r2SCAN run on gallium phosphide (GaP), hafnium substituting for gallium (Hf_Ga), charge +1, atom: P with 4 Ga at 2.36 Å, 4.5 Å from the defect finished: Bader charge of P (ground state) = -0.80 e, change in the Bader charge of P (from the perfect crystal) = 0.00 e
r2SCAN run on zinc-blende InP in F-43m, N on P's site next to a vacancy of P, charge +3, atom: P with 4 In at 2.53 to 2.61 Å, 4.1 Å from the defect finished: Bader charge of P (ground state) = -0.81 e, change in the Bader charge of P (from the perfect crystal) = 0.01 e